| crystal | symmetry | case | functional | remark | result | experiment |
|---|---|---|---|---|---|---|
| monoclinic ordered In0.5Ga0.5As0.75Sb0.25 | No. 6 | Zn_In center (next to 3 As and 1 Sb), substitution level 1/8 | DFT-PBE | - | lattice parameter along the a axis 7.033 Å; unit-cell parameter b 4.195 Å; c lattice constant 7.495 Å; mean distance between the dopant and its 4 nearest neighbours 2.546 Å; relative change in volume per atom -1.847 % | - |
| Mg2SnSiN4 | I-4 | C substituting for N, 1 in 20 | DFT-PBE | - | M_tot per cell 1 μ_B; highest spin moment of any atom 0.362 μ_B | - |
| orthorhombic ordered Hf0.25Zr0.5Ti0.25O2 | No. 35 | V_O^0 center (site 4 of 4), 24-atom host supercell, chemical potentials taken from the elemental phases | DFT-PBEsol | doubtful: it includes the strain energy of another functional's geometry | E_f 6.57 eV | - |
| tetragonal CuSnO2 | No. 99 | 2D sheet, thickness of 2 layers | DFT (LDA) | doubtful | near-Fermi-level density of states (DOS, window half-width ≈ 0.2 eV) 0.414 states/eV per atom | - |
| TiCoGe2Si2 | R3m | - | MS2 | - | near-Fermi-level density of states (DOS, window half-width ≈ 0.4 eV) 0.353 states/eV per atom | - |
| orthorhombic W2MoSi6 | No. 21 | - | vdW-DF-C09 | doubtful: it includes the strain energy of another functional's geometry | formation energy from the elements -0.39 eV per atom | - |
| orthorhombic SiC | No. 44 | ε_biaxial = -3%, strain plane (110) | DFT-PBE | - | calculated width of the largest electronic gap close to EF 0.894 eV; calculated gap between the highest occupied and lowest unoccupied levels 0.894 eV | unstrained SiC (4H, P63mc): band gap 3.25 eV (298 K) |
| L12 NiPt3 | Pm-3m | Zn substituting for Pt, 4.17% Zn | DFT-PBEsol | - | near-Fermi-level density of states (DOS, window half-width ≈ 0.4 eV) 1.399 states/eV per atom; spin polarization near EF -27.55 %; highest spin moment of any atom 0.676 μ_B | - |
| corundum-type In2O3 | No. 167 | Sn_In center, substitution level 1/12 | DFT-PBEsol | - | substitution energy E_sub 0.24 eV | - |
| tetragonal YScCu2 | No. 123 | - | DFT (r2SCAN) | - | near-Fermi-level density of states (DOS, window half-width ≈ 0.4 eV) 0.660 states/eV per atom; Voigt–Reuss–Hill shear modulus 38.73 GPa; aggregate Young's modulus Y (VRH) 100.6 GPa; ΔH_mix relative to YCu (Pm-3m) and ScCu (Pm-3m) 32.20 meV atom⁻¹ | - |
| WReO6 | Fm-3m | V substituting for W, 1 in 4 | PET-MAD-S 1.6 (machine-learned potential) | - | substitution energy E_sub 0.61 eV | - |
| monoclinic TiMoAl6 | No. 12 | - | DFT-PBE | - | near-Fermi-level density of states (DOS, window half-width ≈ 0.4 eV) 0.308 states/eV per atom | - |